First-principles data

We ran DFT (r2SCAN) on the neutral point defect v_{Ti} in HfGa2-type TiAl2 (24-atom cell) and found that its mean outward shift of the defect site's first shell of neighbours is -0.020 Å and its largest shift of a host atom is 0.063 Å.